[r²SCAN+rVV10] MoCl5 on fluorinated m-HfO2(001) (7.6 bridging F/nm²), non-dissociative adsorption, θ = 0.95 nm⁻² (remark: one of several forms of this termination; the surface is metastable, as it has a lower form): d_min(Cl_ads-Hf_surf) = 2.62 Å, d_min(Mo_ads-O_surf) = 1.94 Å, maximum change in Mo–Cl bond length upon adsorption = 0.232 Å